Computed values

[GGA-PBEsol] a-InGaZnO4 (6.9 OH/nm²), band of the O-H stretch of OH bonded to Ga and Si (one mode per cell) at the reacting site after the step O-SiH2(NHtBu)* + H2O → O-SiH2(OH)* + tBuNH2 (earlier: SiH2(NHtBu)2 binds at O-H and loses NHtBu as tBuNH2), 1.2 nm² cell (remark: one small patch, and a learned potential made the glass; the product may have lower forms): mean length of the stretching bonds = 0.980 Å